Computed values

optB88-vdW run on monoclinic ordered Sn0.625Si0.375 (space group Cm) finished: ΔE_f = 0.18 eV/atom
LDA run on delta-MoN (space group P6_3mc) finished: ΔE_f = -1.09 eV/atom [measured: MoN (phase not stated): formation enthalpy = -70 kJ/mol]
PBE+U run on trirutile CrLi2F6 (space group P4_2/mnm) finished: ΔE_f = -2.96 eV/atom
r²SCAN run on monoclinic ordered Cd0.625Hg0.375Te (space group Pm), ordering with Pm symmetry, 50% of pairs unlike finished: ΔE_f = -0.42 eV/atom
optB88-vdW run on stannite Cu2ZnGeS4 (space group I-42m) (remark: doubtful: it includes the strain energy of another functional's geometry) finished: ΔE_f = -0.58 eV/atom
PBE run on orthorhombic ZrHfS3O (space group Imma), ordering with Imm2 symmetry, 36% of pairs unlike finished: ΔE_f = -1.87 eV/atom
PBEsol run on orthorhombic InCo2ZrSc (space group Cmmm) (remark: doubtful: it includes the strain energy of another functional's geometry) finished: ΔE_f = -0.36 eV/atom
PET-OMat-S (machine-learned potential) run on hexagonal CoRu5 (space group P-6m2) finished: ΔE_f = 0.06 eV/atom